bare GaN(10-10), ordered monolayer of the thiol C11H24OS (R-SH → RS* + H*, R = 11-hydroxyundecyl, H* on a surface anion), 2.43 molecules per nm², 2 per cell
functional: BEEF-vdW on rev-vdW-DF2 geometries
remark: not checked against measurements
reaction energy per molecule (from the uncoated surface and the gas, negative if favourable): -3.20 eV

Bi in the Σ5 (001) twist grain boundary of BCC Mo, replacing the least crowded molybdenum atom, one solute atom for every 0.99 nm²
functional: r²SCAN
remark: this method missed its lab check
segregation energy from a substitutional site in bulk Mo (negative if bound): -1.29 eV

single Zn atom adsorbed at the B step edge (triangular microfacet) of Cu(111)
functional: PBEsol
energy at the step's foot relative to the terrace: -0.619 eV

V_O defect in amorphous In-Ta oxide, In/Ta = 5/1, E_F at the CBM, referenced to ½O₂
functional: r²SCAN
remark: a learned potential made the glass; not checked against measurements; single trapped electrons weren't searched, and may be lower in hybrids; some of its traps are shallow in r2SCAN, and may ionise in a larger cell; at some sites another trap is over 1 eV lower
standard deviation over sites of the formation energy (charge 0): 0.62 eV